First-principles data

B1 MgO, S replacing O, charge 0, atom: Mg with 5 O at 1.97 to 2.15 Å and 1 S at 2.28 Å, 2.3 Å from the defect | r²SCAN | ground-state partial charge on magnesium from Bader analysis 1.65 e | change in Mg Bader charge relative to the perfect crystal -0.02 e